Computed values

## PdPt2In3 (space group P-3m1)
r2SCAN results
enthalpy of formation: -0.5 eV/atom

## NiAs-type SnCu, +2% biaxial strain in the (0001) plane
r2SCAN+SOC results
remark: doubtful
E_strain: 8.052 meV/atom

## lanthanum ditelluride (LaTe2) (space group C2/m), +0.75% uniaxial strain along [100]
RS-DDH results
computed bandgap: 0.9 eV

## Zr2TiPt3GeSi2 (space group Imm2)
GLLB-SC results
remark: doubtful
electron effective mass m*: 1.08 m0

## LiHfPtIn (space group F-43m)
PET-OMAD-S (machine-learned potential) results
bulk modulus K: 134 GPa

## TaTiSi (space group P-62m), on the lattice of ZrTiSi
r2SCAN results
average distance from each atom to its closest neighbor: 2.671 Å
Ta-site bond length averaged over the 11 nearest neighbours: 2.974 Å

## Ca2IrRhAg (space group Cm)
PBEsol results
density of states within about 0.4 eV of the Fermi energy: 0.657 states/eV per atom
ω_max(Γ) of the simulation cell: 239.3 cm^-1
excess enthalpy over a mechanical mixture of Immm Ca2Rh2Ag and Immm Ca2Ir2Ag: 12.82 meV/atom

## LaRu2GeP (space group I4mm), -1% biaxial strain in the (001) plane
PBEsol results
density of states within about 0.2 eV of the Fermi energy: 0.469 states/eV per atom
E_strain: 3.436 meV/atom
average of the two in-plane principal stresses (tension taken as positive): -3.064 GPa